Crystal & Symmetry & System & Method & Formation energy [eV atom⁻¹] \\
\hline
Sr₃BrCl₂F₃ & Pmmn & - & DFT (PBE) & -3.19 \\
Cs2GaSbBr6 & Fm-3m & - & r2SCAN+rVV10 & -1.26 \\
PtNi₂Th₃P₄ & I4̄2d & - & r2SCAN meta-GGA & -1.23 \\
Ca3Fe2O5Cl2 & I4/mmm & - & r2SCAN+U & -2.50 \\
Zn₂MnBa₂Sb₂O₂ & I4/mmm & - & r2SCAN meta-GGA & -1.44 \\
Li5Ca3C6N3(CN2) & Cm & - & r2SCAN meta-GGA & -0.58 \\
LiInSi2O6 & Cc & - & r2SCAN meta-GGA & -2.53 \\
Al₂Mn₂Ca & Immm & - & r2SCAN meta-GGA & -0.13 \\
HgRbCs₂F₅ & I4/mcm & - & r2SCAN meta-GGA & -2.41 \\
ScRbO₂ & R3̄m & - & r2SCAN meta-GGA & -2.93 \\
Cr₃K₂As₃ & Amm2 & nonmagnetic calculation & r2SCAN meta-GGA & -0.29 \\
CrTi₂C₃ & Immm & - & r2SCAN meta-GGA & -0.59 \\
Ga₂TlKO₄ & R3̄ & - & r2SCAN meta-GGA & -1.80 \\
AlBaLi₃Te₄ & I222 & - & HSEsol & -1.17 \\
K₂CmF₆ & Immm & - & r2SCAN meta-GGA & -3.38 \\
AuRbCs₂F₆ & I4/mmm & - & r2SCAN+rVV10 & -2.33 \\
Cr₆In₂Se₅S₇ & Imm2 & - & r2SCAN meta-GGA & -0.90 \\
Li₃Mn₂P₃O₁₂ & P2₁/c & - & r2SCAN+U & -2.45 \\
Zn₂RhNi & Fm3̄m & - & r2SCAN meta-GGA & -0.37 \\
Na3Cr4O8 & R-3m & - & r2SCAN meta-GGA & -2.27 \\
Lu2CdTiO6 & R3 & - & r2SCAN meta-GGA & -3.17 \\
Nb₄O₉I₂ & C2/m & - & r2SCAN+rVV10 & -2.53 \\
Mn₂YCaO₆ & Pmn2₁ & - & r2SCAN meta-GGA & -2.85 \\
ThFeAl & I41md & - & r2SCAN meta-GGA & -0.05 \\